DFT results

With PBEsol on HSE06 geometries, we obtain for tin at a substitutional site complexed with nitrogen at a substitutional site in diamond (carbon) (charge 0, spin 1/2, about Cs symmetry, nucleus: C with 4 C at 1.53 to 1.55 Å, 2.34 Å from the atom with the most spin, mean of 2 alike) a ¹³C isotropic hyperfine parameter a_iso of 38.7 MHz, a b(¹³C) (where A∥ = a + 2b) of 3.36 MHz and a site spin magnetisation (Voronoi-cell integration) of 0.033 electrons.